Computed values

formula, system, theory, remark, result
polar orthorhombic (Pca21) Hf0.5Zr0.5O2 with Gd on 6.25% of the cation sites and compensating vacancies on 1.56% of the O sites, "(001) film at -2% biaxial strain, one quasi-random Hf15Zr15Gd2O63 cell, lowest unconstrained path found for polarization reversal in 32 formula units", HSE06 on r2SCAN+rVV10 geometries, not checked against measurements; the path passes a structure below both polar states, switching barrier 30.7 meV per formula unit
Ce-alloyed polar Pca2₁ HfO2 with Ce on 6.25% of cation sites, "(111) film at -2% biaxial strain, one quasi-random Hf30Ce2O64 cell, uniform polarization reversal with the polar and spacer layers swapping roles", HSE06 on r2SCAN+rVV10 geometries, not checked against measurements, switching barrier 38.4 meV per formula unit
polar orthorhombic (Pca21) HfO2 with Gd on 12.5% of the cation sites and Nb on 12.5% of the cation sites, "stress-free, one quasi-random Hf24Gd4Nb4O64 cell, uniform polarization reversal with the polar and spacer layers swapping roles", HSE06 on r2SCAN+rVV10 geometries, not checked against measurements, switching barrier 34.0 meV per formula unit
"strontium-doped HfO2 in the polar Pca2_1 phase, Sr on 3.12% of cation sites with compensating V_O on 1.56% of O sites", "(111) film at -3% biaxial strain, one quasi-random Hf31SrO63 cell, lowest unconstrained path found for polarization reversal in 32 formula units", DFT-LDA, not checked against measurements; the path passes a structure below both polar states, switching barrier 22.8 meV per formula unit
"Al- and F-doped o-ZrO2 (Pca2₁), Al on 3.12% of cation sites and F on 1.56% of anion sites", "stress-free, one quasi-random Zr31AlO63F cell, lowest unconstrained path found for polarization reversal in 32 formula units", DFT (PBEsol), not checked against measurements, switching barrier 31.8 meV per formula unit
"GaN (wurtzite), Lu content 8.33% of cation sites", "(0001) film at +2% biaxial strain, one quasi-random Ga44Lu4N48 cell, lowest unconstrained path found for polarization reversal in 48 formula units", DFT-LDA, not checked against measurements, switching barrier 98.1 meV per formula unit
"Y,Ga-codoped polar orthorhombic (Pca2_1) Hf0.5Zr0.5O2 with Y on 6.25% and Ga on 6.25% of the cation sites and compensating vacancies on 3.12% of the O sites", "stress-free, one quasi-random Hf14Zr14Y2Ga2O62 cell, uniform polarization reversal with oxygen crossing the cation planes, through Pbcm", r2SCAN meta-GGA, not checked against measurements, "switching barrier 156.0 meV per formula unit; energy of the reversed state relative to the start, with the dopants left in place 47.3 meV per formula unit; spontaneous polarization (half the charge switched along c) 72.1 μC/cm²"
Mg/Ta co-substituted wurtzite AlN with cation-site fractions of 16.7% Mg and 8.33% Ta, "stress-free, one quasi-random Al36Mg8Ta4N48 cell, uniform polarization reversal through the layered hexagonal structure", HSE06 on r2SCAN+rVV10 geometries, not checked against measurements, switching barrier 133.9 meV per formula unit
"HfO2, polar orthorhombic Pca21 structure, O sublattice 1.56% vacant with no charge compensation", "stress-free, Hf32O63 cell, uniform polarization reversal with the polar and spacer layers swapping roles", DFT-LDA, not checked against measurements; another path to the same state is lower, switching barrier 146.8 meV per formula unit
noncentrosymmetric orthorhombic Pca2₁ polymorph of HfO2, "(111) film at +3% biaxial strain, lowest unconstrained path found for polarization reversal in 32 formula units", r2SCAN+rVV10, not checked against measurements, switching barrier 28.2 meV per formula unit
Ti-alloyed polar Pca2₁ Hf0.5Zr0.5O2 with Ti on 9.38% of cation sites, "stress-free, one quasi-random Zr15Hf14Ti3O64 cell, uniform polarization reversal through the tetragonal structure", DFT (PBEsol), not checked against measurements, "switching barrier 54.7 meV per formula unit; energy of the reversed state relative to the start, with the dopants left in place 4.1 meV per formula unit; spontaneous polarization (half the charge switched along c) 52.6 μC/cm²"
"GaN (wurtzite), La content 4.17% of cation sites", "stress-free, one quasi-random Ga46La2N48 cell, lowest unconstrained path found for polarization reversal in 48 formula units", r2SCAN+rVV10, not checked against measurements, switching barrier 107.2 meV per formula unit
noncentrosymmetric orthorhombic Pca2₁ polymorph of ZrO2, "(111) film at -1% biaxial strain, lowest unconstrained path found for polarization reversal in 32 formula units", r2SCAN+rVV10, not checked against measurements, switching barrier 36.1 meV per formula unit
Mg/Hf co-substituted wurtzite GaN with cation-site fractions of 25% Mg and 25% Hf, "stress-free, one quasi-random Ga24Mg12Hf12N48 cell, uniform polarization reversal through the layered hexagonal structure", DFT-LDA, not checked against measurements, "switching barrier 100.9 meV per formula unit; energy of the reversed state relative to the start, with the dopants left in place -3.1 meV per formula unit; spontaneous polarization (half the charge switched along c) 110.7 μC/cm²"
"Al0.67Sc0.33N (wurtzite), La content 16.7% of cation sites", "(0001) film at -2% biaxial strain, one quasi-random Al24Sc16La8N48 cell, uniform polarization reversal through the layered hexagonal structure", HSE06 on r2SCAN+rVV10 geometries, not checked against measurements, switching barrier 340.5 meV per formula unit
Ce-alloyed polar Pca2₁ Hf0.5Zr0.5O2 with Ce on 6.25% of cation sites, "(001) film at -3% biaxial strain, one quasi-random Hf15Zr15Ce2O64 cell, uniform polarization reversal through the tetragonal structure", DFT-LDA, not checked against measurements, "switching barrier 39.1 meV per formula unit; energy of the reversed state relative to the start, with the dopants left in place 2.5 meV per formula unit; spontaneous polarization (half the charge switched along c) 61.0 μC/cm²"
"Al0.75Sc0.25N (wurtzite), Y content 16.7% of cation sites", "(0001) film at +2% biaxial strain, one quasi-random Al28Sc12Y8N48 cell, uniform polarization reversal through the layered hexagonal structure", r2SCAN+rVV10, not checked against measurements, "switching barrier 139.3 meV per formula unit; energy of the reversed state relative to the start, with the dopants left in place 0.7 meV per formula unit"
Ti-alloyed polar Pca2₁ Hf0.5Zr0.5O2 with Ti on 6.25% of cation sites, "(001) film at -2% biaxial strain, one quasi-random Hf15Zr15Ti2O64 cell, uniform polarization reversal with the polar and spacer layers swapping roles", DFT-LDA, not checked against measurements, "switching barrier 60.1 meV per formula unit; energy of the reversed state relative to the start, with the dopants left in place 0.1 meV per formula unit; spontaneous polarization (half the charge switched along c) 63.4 μC/cm²"
"Y,Ga-codoped polar orthorhombic (Pca2_1) Hf0.5Zr0.5O2 with Y on 3.12% and Ga on 3.12% of the cation sites and compensating vacancies on 1.56% of the O sites", "stress-free, one quasi-random Hf15Zr15YGaO63 cell, uniform polarization reversal with the polar and spacer layers swapping roles", r2SCAN+rVV10, not checked against measurements; the band's highest image may be no saddle; another path to the same state is lower, switching barrier 101.7 meV per formula unit
"Y- and F-doped o-Hf0.5Zr0.5O2 (Pca2₁), Y on 6.25% of cation sites and F on 3.12% of anion sites", "stress-free, one quasi-random Hf15Zr15Y2O62F2 cell, uniform polarization reversal through the tetragonal structure", HSE06 on r2SCAN+rVV10 geometries, not checked against measurements, switching barrier 58.2 meV per formula unit
polar orthorhombic (Pca21) HfO2 with uncompensated vacancies on 1.56% of the O sites, "(111) film at 0% biaxial strain, Hf32O63 cell, uniform polarization reversal with oxygen crossing the cation planes, through Pbcm", HSE06 on r2SCAN+rVV10 geometries, not checked against measurements, switching barrier 192.9 meV per formula unit
Mg-doped wurtzite Al0.75Sc0.25N with 12.5% cation substitution and compensating N vacancies on 4.17% of N sites, "stress-free, one quasi-random Al30Sc12Mg6N46 cell, uniform polarization reversal through the layered hexagonal structure", r2SCAN meta-GGA, not checked against measurements, "switching barrier 70.4 meV per formula unit; energy of the reversed state relative to the start, with the dopants left in place 10.9 meV per formula unit"
Si-alloyed polar Pca2₁ HfO2 with Si on 6.25% of cation sites, "(111) film at 0% biaxial strain, one quasi-random Hf30Si2O64 cell, lowest unconstrained path found for polarization reversal in 32 formula units", DFT (PBEsol), not checked against measurements, switching barrier 25.0 meV per formula unit
wurtzite-phase Al0.75Sc0.25N in which phosphorus occupies 8.33% of the anion positions, "stress-free, one quasi-random Al36Sc12P4N44 cell, lowest unconstrained path found for polarization reversal in 48 formula units", r2SCAN meta-GGA, not checked against measurements, switching barrier 69.5 meV per formula unit
"B-doped wurtzite AlN with B on 16.7% of cation sites, filling adjacent (0001) planes one after another", "stress-free, Al40B8N48 cell, uniform polarization reversal through the layered hexagonal structure", DFT (PBEsol), not checked against measurements, "switching barrier 331.7 meV per formula unit; energy of the reversed state relative to the start, with the dopants left in place -0.1 meV per formula unit"
wurtzite ZnO with Be on 33.3% of the cation sites, "stress-free, one quasi-random Zn32Be16O48 cell, uniform polarization reversal through the layered hexagonal structure", DFT (PBEsol), not checked against measurements, "switching barrier 207.3 meV per formula unit; energy of the reversed state relative to the start, with the dopants left in place -0.9 meV per formula unit; spontaneous polarization (half the charge switched along c) 95.9 μC/cm²"
"magnesium-doped Hf0.5Zr0.5O2 in the polar Pca2_1 phase, Mg on 3.12% of cation sites with compensating V_O on 1.56% of O sites", "(111) film at +2% biaxial strain, one quasi-random Zr16Hf15MgO63 cell, uniform polarization reversal through the tetragonal structure", r2SCAN meta-GGA, not checked against measurements, "switching barrier 33.7 meV per formula unit; energy of the reversed state relative to the start, with the dopants left in place 5.5 meV per formula unit; spontaneous polarization (half the charge switched along c) 41.7 μC/cm²"
"gadolinium-doped HfO2 in the polar Pca2_1 phase, Gd on 6.25% of cation sites with compensating V_O on 1.56% of O sites", "stress-free, one quasi-random Hf30Gd2O63 cell, lowest unconstrained path found for polarization reversal in 32 formula units", r2SCAN meta-GGA, not checked against measurements, switching barrier 54.5 meV per formula unit
"neodymium-doped ZrO2 in the polar Pca2_1 phase, Nd on 6.25% of cation sites with compensating V_O on 1.56% of O sites", "stress-free, one quasi-random Zr30Nd2O63 cell, lowest unconstrained path found for polarization reversal in 32 formula units", DFT (PBEsol), not checked against measurements, switching barrier 27.2 meV per formula unit
Sn-alloyed polar Pca2₁ Hf0.5Zr0.5O2 with Sn on 12.5% of cation sites, "stress-free, one quasi-random Hf14Zr14Sn4O64 cell, uniform polarization reversal with the polar and spacer layers swapping roles", DFT-LDA, not checked against measurements, "switching barrier 96.1 meV per formula unit; energy of the reversed state relative to the start, with the dopants left in place 1.4 meV per formula unit; spontaneous polarization (half the charge switched along c) 53.4 μC/cm²"
wurtzite ZnO with Mg on 16.7% of the cation sites, "(0001) film at -1% biaxial strain, one quasi-random Zn40Mg8O48 cell, uniform polarization reversal through the layered hexagonal structure", HSE06 on r2SCAN+rVV10 geometries, not checked against measurements, switching barrier 315.5 meV per formula unit
"Al0.67Sc0.33N (wurtzite), Ga content 25% of cation sites", "stress-free, one quasi-random Al20Sc16Ga12N48 cell, uniform polarization reversal through the layered hexagonal structure", DFT-LDA, not checked against measurements, "switching barrier 100.2 meV per formula unit; energy of the reversed state relative to the start, with the dopants left in place 0.5 meV per formula unit"